At the Boltzmann equation in the hybrid HSE06, with Mg's mass set to 112 level, Mg₂Ga₂Te₅ (space group C2) (temperature: 300, grain: 50, mass of: Mg, mass: 112.0) shows a direction-averaged κ_L (50 nm grains, 300 K, HSE06 phonon BTE, one element's mass modified) of 1.19 W/m-K.